At the DFT (PBEsol) level, Cu3Au-type Pd3Sn shows a compression modulus of 180 GPa.
According to PET-OMat-S (machine-learned potential), orthorhombic Al1 As2 Bi2 Ga3 [Pmm2] has a compression modulus of 45 GPa.
At the DFT (PBEsol) level, orthorhombic Au1 Mg1 Pt1 Rh1 [Pmmm] shows a compression modulus of 180 GPa.
According to PET-OMat-S (machine-learned potential), GaPTe2 [R-3m] has a compression modulus of 58 GPa.
At the EAM (force field) level, orthorhombic Ag5 Pt1 [Cmmm] shows a compression modulus of 119 GPa.
According to PET-OMat-S (machine-learned potential), CuHg2BS4 [I-4] has a compression modulus of 70 GPa.
According to Stillinger-Weber (force field), trigonal Cd3 Hg1 S3 Te1 [P3m1] has a compression modulus of 57 GPa.
At the DFT (PBEsol) level, orthorhombic C1 N5 Nb6 [Amm2] shows a compression modulus of 300 GPa.
At the DFT (PBEsol) level, monoclinic As2 P1 Sc6 Se3 [C2/m] shows a compression modulus of 95 GPa.
According to DFT-LDA, hexagonal Ba1 Cu1 Sb1 [P-6m2] has a compression modulus of 56 GPa.
According to DFT (PBEsol), orthorhombic Lu1 Nb1 O4 [Cmcm] has a compression modulus of 68 GPa.
According to HISS, tetragonal Ni2 Pd1 Ru1 [P4/mmm] (remark: doubtful: a missing or small moment may come from starting with too little spin, or none) has a compression modulus of 237 GPa.